Computed values

* rhombohedral Ni3PdPt3 in R-3, No. 148: r2SCAN meta-GGA Fermi-level DOS projected onto Ni 3d orbitals (per eV per Ni atom) 1.19, Fermi-level DOS projected onto Pd 4d orbitals (per eV per Pd atom) 0.70, Fermi-level DOS projected onto Pt 5d orbitals (per eV per Pt atom) 0.67
* orthorhombic Sc4FeSe in Pnma, No. 62: r2SCAN meta-GGA Fermi-level DOS projected onto Sc 3d orbitals (per eV per Sc atom) 0.73, Fermi-level DOS projected onto Fe 3d orbitals (per eV per Fe atom) 0.36, Fermi-level DOS projected onto Se 4p orbitals (per eV per Se atom) 0.033
* orthorhombic Mg2RuIn in Imm2, No. 44: r2SCAN meta-GGA Fermi-level DOS projected onto Ru 4d orbitals (per eV per Ru atom) 0.51, Fermi-level DOS projected onto In 5s orbitals (per eV per In atom) 0.034, Fermi-level DOS projected onto In 5p orbitals (per eV per In atom) 0.18
* hexagonal Ti3MnRu2Al3 in P-62m, No. 189: r2SCAN meta-GGA Fermi-level DOS projected onto Ti 3d orbitals (per eV per Ti atom) 0.56, Fermi-level DOS projected onto Mn 3d orbitals (per eV per Mn atom) 0.31, Fermi-level DOS projected onto Ru 4d orbitals (per eV per Ru atom) 0.47, Fermi-level DOS projected onto Al 3p orbitals (per eV per Al atom) 0.27
* orthorhombic FeRh6Al5 in Cmmm, No. 65: r2SCAN meta-GGA Fermi-level DOS projected onto Fe 3d orbitals (per eV per Fe atom) 0.66, Fermi-level DOS projected onto Rh 4d orbitals (per eV per Rh atom) 0.27, Fermi-level DOS projected onto Al 3p orbitals (per eV per Al atom) 0.097
* tetragonal Am2Ti2O5S2 in I4/mmm, No. 139: r2SCAN meta-GGA Fermi-level DOS projected onto Am 6d orbitals (per eV per Am atom) 0.016, Fermi-level DOS projected onto Am 5f orbitals (per eV per Am atom) 0.21, Fermi-level DOS projected onto Ti 3d orbitals (per eV per Ti atom) 0.014, Fermi-level DOS projected onto O 2p orbitals (per eV per O atom) 0.002, Fermi-level DOS projected onto S 3p orbitals (per eV per S atom) 0.067
* tetragonal TiPd5Au2 in I4/mmm, No. 139: r2SCAN meta-GGA Fermi-level DOS projected onto Ti 3d orbitals (per eV per Ti atom) 1.10, Fermi-level DOS projected onto Pd 4d orbitals (per eV per Pd atom) 0.20, Fermi-level DOS projected onto Au 5d orbitals (per eV per Au atom) 0.14
* monoclinic La4RuPt in C2/c, No. 15: r2SCAN meta-GGA Fermi-level DOS projected onto La 5d orbitals (per eV per La atom) 0.76, Fermi-level DOS projected onto La 4f orbitals (per eV per La atom) 0.080, Fermi-level DOS projected onto Ru 4d orbitals (per eV per Ru atom) 0.23, Fermi-level DOS projected onto Pt 5d orbitals (per eV per Pt atom) 0.10
* Sc4RuIn3 in P4/mmm: r2SCAN meta-GGA Fermi-level DOS projected onto Sc 3d orbitals (per eV per Sc atom) 0.50, Fermi-level DOS projected onto Ru 4d orbitals (per eV per Ru atom) 0.30, Fermi-level DOS projected onto In 5s orbitals (per eV per In atom) 0.024, Fermi-level DOS projected onto In 5p orbitals (per eV per In atom) 0.23
* Ti3NbAu2C2 in P3m1: r2SCAN meta-GGA Fermi-level DOS projected onto Ti 3d orbitals (per eV per Ti atom) 1.19, Fermi-level DOS projected onto Nb 4d orbitals (per eV per Nb atom) 0.72, Fermi-level DOS projected onto Au 5d orbitals (per eV per Au atom) 0.13, Fermi-level DOS projected onto C 2p orbitals (per eV per C atom) 0.10
* orthorhombic WMoRuRh in Pmmm, No. 47: r2SCAN meta-GGA Fermi-level DOS projected onto W 5d orbitals (per eV per W atom) 0.58, Fermi-level DOS projected onto Mo 4d orbitals (per eV per Mo atom) 0.74, Fermi-level DOS projected onto Ru 4d orbitals (per eV per Ru atom) 0.71, Fermi-level DOS projected onto Rh 4d orbitals (per eV per Rh atom) 0.44
* monoclinic Cs2PaI8 in C2/m, No. 12: r2SCAN+rVV10 Fermi-level DOS projected onto Pa 6d orbitals (per eV per Pa atom) 0.00, Fermi-level DOS projected onto Pa 5f orbitals (per eV per Pa atom) 1.53, Fermi-level DOS projected onto I 5p orbitals (per eV per I atom) 0.077
* monoclinic Dy2Cr2C3 in C2/m, No. 12: r2SCAN meta-GGA Fermi-level DOS projected onto Dy 5d orbitals (per eV per Dy atom) 0.31, Fermi-level DOS projected onto Cr 3d orbitals (per eV per Cr atom) 0.93, Fermi-level DOS projected onto C 2p orbitals (per eV per C atom) 0.082
* Mg2MoRh5B2 in P4/mbm: r2SCAN meta-GGA Fermi-level DOS projected onto Mo 4d orbitals (per eV per Mo atom) 0.98, Fermi-level DOS projected onto Rh 4d orbitals (per eV per Rh atom) 0.37, Fermi-level DOS projected onto B 2p orbitals (per eV per B atom) 0.11
* CaLa5Ga6 in Cmmm: r2SCAN meta-GGA Fermi-level DOS projected onto Ca 3d orbitals (per eV per Ca atom) 0.28, Fermi-level DOS projected onto La 5d orbitals (per eV per La atom) 0.65, Fermi-level DOS projected onto La 4f orbitals (per eV per La atom) 0.086, Fermi-level DOS projected onto Ga 4s orbitals (per eV per Ga atom) 0.030, Fermi-level DOS projected onto Ga 4p orbitals (per eV per Ga atom) 0.34
* tetragonal BaCu5ZnP2 in P4/mmm, No. 123: r2SCAN meta-GGA Fermi-level DOS projected onto Ba 5d orbitals (per eV per Ba atom) 0.18, Fermi-level DOS projected onto Cu 3d orbitals (per eV per Cu atom) 0.076, Fermi-level DOS projected onto Zn 3d orbitals (per eV per Zn atom) 0.002, Fermi-level DOS projected onto P 3p orbitals (per eV per P atom) 0.25
* tetragonal VNi2Al5 in I4/mmm, No. 139: r2SCAN meta-GGA Fermi-level DOS projected onto V 3d orbitals (per eV per V atom) 1.04, Fermi-level DOS projected onto Ni 3d orbitals (per eV per Ni atom) 0.32, Fermi-level DOS projected onto Al 3p orbitals (per eV per Al atom) 0.15
* Y3Mg3IrZn2 in P-62m: r2SCAN meta-GGA Fermi-level DOS projected onto Y 4d orbitals (per eV per Y atom) 1.82, Fermi-level DOS projected onto Ir 5d orbitals (per eV per Ir atom) 0.46, Fermi-level DOS projected onto Zn 3d orbitals (per eV per Zn atom) 0.016
* Sr2RuIrSi2 in P-4m2: r2SCAN meta-GGA Fermi-level DOS projected onto Sr 4d orbitals (per eV per Sr atom) 0.52, Fermi-level DOS projected onto Ru 4d orbitals (per eV per Ru atom) 0.40, Fermi-level DOS projected onto Ir 5d orbitals (per eV per Ir atom) 0.19, Fermi-level DOS projected onto Si 3p orbitals (per eV per Si atom) 0.22
* orthorhombic CaIrZnGa in Amm2, No. 38: r2SCAN meta-GGA Fermi-level DOS projected onto Ca 3d orbitals (per eV per Ca atom) 0.23, Fermi-level DOS projected onto Ir 5d orbitals (per eV per Ir atom) 0.38, Fermi-level DOS projected onto Zn 3d orbitals (per eV per Zn atom) 0.010, Fermi-level DOS projected onto Ga 4s orbitals (per eV per Ga atom) 0.048, Fermi-level DOS projected onto Ga 4p orbitals (per eV per Ga atom) 0.46
* tetragonal Pd2Ag3 in P4/mmm, No. 123: r2SCAN meta-GGA Fermi-level DOS projected onto Pd 4d orbitals (per eV per Pd atom) 0.20, Fermi-level DOS projected onto Ag 4d orbitals (per eV per Ag atom) 0.044
* tetragonal Fe2RhPt4Cu in P4mm, No. 99: r2SCAN meta-GGA Fermi-level DOS projected onto Fe 3d orbitals (per eV per Fe atom) 0.70, Fermi-level DOS projected onto Rh 4d orbitals (per eV per Rh atom) 0.85, Fermi-level DOS projected onto Pt 5d orbitals (per eV per Pt atom) 0.34, Fermi-level DOS projected onto Cu 3d orbitals (per eV per Cu atom) 0.19
* monoclinic NiRhCm2O6 in P21/c, No. 14: r2SCAN+U Fermi-level DOS projected onto Ni 3d orbitals (per eV per Ni atom) 0.075, Fermi-level DOS projected onto Rh 4d orbitals (per eV per Rh atom) 1.95, Cm 6d PDOS at EF (states/eV/Cm atom) 0.056, Cm 5f PDOS at EF (states/eV/Cm atom) 0.28, Fermi-level DOS projected onto O 2p orbitals (per eV per O atom) 0.30
* tetragonal BaFe2AmO5 in P4/mmm, No. 123: r2SCAN+U Fermi-level DOS projected onto Ba 5d orbitals (per eV per Ba atom) 0.001, Fermi-level DOS projected onto Fe 3d orbitals (per eV per Fe atom) 0.20, Fermi-level DOS projected onto Am 6d orbitals (per eV per Am atom) 0.019, Fermi-level DOS projected onto Am 5f orbitals (per eV per Am atom) 0.033, Fermi-level DOS projected onto O 2p orbitals (per eV per O atom) 0.014